Simulation summary

Ru(CO)3 adsorbed on Al/Ru-terminated RuAl(110) by rev-vdW-DF2 -> longest C–O bond in the adsorbed species 1.25 Å, length of the Ru–O bond in the adsorbed state 2.16 Å
Sc(CH3C(O)CHC(CH2)O)(acac) adsorbed on Sc/Si-terminated ScSi(010) (axes c < a < b), acac: acetylacetonate by rev-vdW-DF2 -> longest C–O bond in the adsorbed species 1.36 Å, longest Sc–C bond in the adsorbed species 2.39 Å